Calculated properties

SrMg2La (Fm-3m, #225) / SOGGA / formation energy: -0.03 eV/atom
NiB4 (R-3m, #166) / DFT-LDA / formation energy: -0.07 eV/atom
PbMn4Se2Te3 (I-4m2, #119) / r²SCAN / formation energy: -0.60 eV/atom
Rb2MgZnF6 (Fm-3m, #225) / PET-MAD-S 1.6 (machine-learned potential) / formation energy: -3.20 eV/atom
ScWRu (Imma, #74) / GGA-PBEsol / formation energy: -0.22 eV/atom
Zn2Hg2STe3 (R3m, #160) / GGA-PBEsol / formation energy: -0.28 eV/atom
La2Hg6SiGe (Amm2, #38) / SG4 (remark: doubtful: it includes the strain energy of another functional's geometry) / formation energy: -0.38 eV/atom
Zr3NbSi2 (Cmcm, #63) / BEEF-vdW / formation energy: -0.74 eV/atom
NaMgSbCl6 (P312) / HSE / formation energy: -1.47 eV/atom
NiMo5Ir2 (P-4m2, #115) / SevenNet-l3i5 (machine-learned potential) / formation energy: -0.10 eV/atom
MnRuP (P-62m, #189) / GGA-PBEsol (remark: not the ground state) / formation energy: -0.49 eV/atom
VPdGa (P63/mmc) / rMS-RPBEl (remark: not the ground state; doubtful) / formation energy: -0.39 eV/atom
Cd4Sn4Se7Te (Pmm2, #25) / GGA-PBEsol / formation energy: -0.32 eV/atom
MnFeHfSi2 (I-4m2, #119) / HSE (remark: doubtful: it relaxed to a cell whose proportions differ from the given one's by over 8%) / formation energy: -0.46 eV/atom
Mn4AgC2As (P-6m2) / HSE (remark: doubtful) / formation energy: 0.26 eV/atom
Pd4Al (I4/m, #87) / LAK (remark: doubtful: it includes the strain energy of another functional's geometry) / formation energy: -0.40 eV/atom
Ti3V3Ir2 (R32, #155) / r2SCAN+rVV10 / formation energy: -0.58 eV/atom
Pb3Sn2ZnTe6 (C2/m, #12) / GGA-PBEsol / formation energy: -0.28 eV/atom
V2Au3Zn (P4/mmm, #123) / r²SCAN (remark: not the ground state; doubtful) / formation energy: -0.03 eV/atom
RuWO4 (I4_1md, #109) / HSE (remark: doubtful: it includes the strain energy of another functional's geometry) / formation energy: -1.66 eV/atom
Co3Pt2PdNi2 (Pmmm, #47) / r²SCAN (remark: doubtful: it includes the strain energy of another functional's geometry) / formation energy: -0.08 eV/atom
CdGeBi2 (I-42d) / GGA-PBEsol / formation energy: 0.19 eV/atom
Ni5Co2Sn (I4/mmm, #139) / GGA-PBEsol / formation energy: -0.07 eV/atom
ordered Hf0.5Ti0.5Fe2 (P-3m1, #164) / optB88-vdW (remark: doubtful: it includes the strain energy of another functional's geometry) / formation energy: -0.30 eV/atom